DFT results

Calculations on Ti3CrMn2C in No. 227 with r²SCAN yield a mass per unit volume of 5.58 g/cm³, an energy above the lowest-energy combination of other phases of 19 meV atom⁻¹, a cohesion energy of 4.88 eV/atom and a D(EF) of 0.47 per eV per atom. Calculations on In2TiF6 in C2/m with r²SCAN+U yield a mass per unit volume of 4.32 g/cm³. Calculations on AgCo(SeO4)2 in C2/m with r²SCAN+U yield a mass per unit volume of 4.72 g/cm³ and an energy above the lowest-energy combination of other phases of 4 meV atom⁻¹. With r²SCAN, we obtain for CmCo3B2 in No. 191 a mass per unit volume of 11.26 g/cm³, an energy above the lowest-energy combination of other phases of 33 meV atom⁻¹, a cohesion energy of 5.39 eV/atom and a D(EF) of 0.33 per eV per atom. Calculations on LiZn2ScS4 in No. 156 with r²SCAN+rVV10 yield a mass per unit volume of 3.47 g/cm³, an energy above the lowest-energy combination of other phases of 17 meV atom⁻¹ and a cohesion energy of 4.18 eV/atom. Calculations on NaAg2Cu2Fe5Se10 in No. 82 with r²SCAN+U yield a mass per unit volume of 5.03 g/cm³. With r²SCAN, we obtain for CaCu4O3 in I4/mmm a mass per unit volume of 6.19 g/cm³, an energy above the lowest-energy combination of other phases of 262 meV atom⁻¹, a cohesion energy of 4.21 eV/atom and a D(EF) of 0.35 per eV per atom. Calculations on Al2SnAs2 in No. 156 with r²SCAN+rVV10 yield a mass per unit volume of 4.49 g/cm³, an energy above the lowest-energy combination of other phases of 38 meV atom⁻¹, a cohesion energy of 3.86 eV/atom and a D(EF) of 0.11 per eV per atom. Calculations on boric oxide in No. 199 with r²SCAN yield a mass per unit volume of 0.53 g/cm³, an energy above the lowest-energy combination of other phases of 38 meV atom⁻¹ and a cohesion energy of 6.69 eV/atom. In the lab, B2O3 (amorphous) shows a density of 1.844 g/cm³ (298 K, glass, 18-25 C). In the lab, B2O3 (phase not stated) shows a cohesive energy of 3145.7 kJ/mol (298 K, standard enthalpy of atomisation). With r²SCAN+rVV10, we obtain for LaCuSiTe4 in No. 125 a mass per unit volume of 6.10 g/cm³, an energy above the lowest-energy combination of other phases of 79 meV atom⁻¹, a cohesion energy of 4.00 eV/atom and a D(EF) of 0.09 per eV per atom. Calculations on ZrGe7 in Cmcm with r²SCAN yield a mass per unit volume of 5.78 g/cm³, a cohesion energy of 4.25 eV/atom and a D(EF) of 0.293 per eV per atom. Calculations on LaBiZnO4 in No. 29 with r²SCAN+rVV10 yield a mass per unit volume of 7.52 g/cm³, an energy above the lowest-energy combination of other phases of 57 meV atom⁻¹ and a cohesion energy of 5.10 eV/atom. With r²SCAN, we obtain for Zr4TaNbN6 in No. 160 a mass per unit volume of 8.67 g/cm³, an energy above the lowest-energy combination of other phases of 62 meV atom⁻¹, a cohesion energy of 7.18 eV/atom and a D(EF) of 0.06 per eV per atom. Calculations on W2MoN3 in No. 189 with r²SCAN yield a mass per unit volume of 13.78 g/cm³, a cohesion energy of 6.24 eV/atom and a D(EF) of 0.508 per eV per atom. With r²SCAN, we obtain for YAuF6 in No. 128 a mass per unit volume of 5.72 g/cm³, an energy above the lowest-energy combination of other phases of 15 meV atom⁻¹ and a cohesion energy of 4.42 eV/atom. Calculations on divanadium phosphide in No. 58 (non-spin-polarized) with r²SCAN yield a mass per unit volume of 5.77 g/cm³, a cohesion energy of 5.09 eV/atom and a D(EF) of 0.622 per eV per atom. Calculations on NdCrOTe in No. 129 with r²SCAN yield a mass per unit volume of 6.78 g/cm³ and an energy above the lowest-energy combination of other phases of 105 meV atom⁻¹. With r²SCAN, we obtain for Zn4CO in No. 4 a mass per unit volume of 5.85 g/cm³, an energy above the lowest-energy combination of other phases of 111 meV atom⁻¹, a cohesion energy of 3.16 eV/atom and a D(EF) of 0.19 per eV per atom. Calculations on potassium aurate(III) in No. 63 with r²SCAN yield a mass per unit volume of 5.84 g/cm³, an energy above the lowest-energy combination of other phases of 12 meV atom⁻¹ and a cohesion energy of 3.39 eV/atom. Measurements on KAuO2 (Pmmm) find a density of 7.06 g/cm³ (X-ray powder diffraction). Calculations on Sr5MnO6 in No. 29 with r²SCAN yield a mass per unit volume of 4.82 g/cm³, an energy above the lowest-energy combination of other phases of 78 meV atom⁻¹ and a cohesion energy of 5.18 eV/atom. Calculations on AlTiS3 in No. 12 with r²SCAN+rVV10 yield a mass per unit volume of 3.11 g/cm³, an energy above the lowest-energy combination of other phases of 54 meV atom⁻¹ and a cohesion energy of 4.99 eV/atom. Calculations on Ta2ON2 in No. 166 with r²SCAN yield a mass per unit volume of 11.47 g/cm³, an energy above the lowest-energy combination of other phases of 314 meV atom⁻¹, a cohesion energy of 7.20 eV/atom and a D(EF) of 0.36 per eV per atom. With r²SCAN, we obtain for CdSc2S4 in No. 74 a mass per unit volume of 3.68 g/cm³ and a cohesion energy of 4.73 eV/atom. With r²SCAN, we obtain for sodium nickel trifluoride in No. 63 a mass per unit volume of 4.20 g/cm³, an energy above the lowest-energy combination of other phases of 15 meV atom⁻¹ and a cohesion energy of 4.23 eV/atom.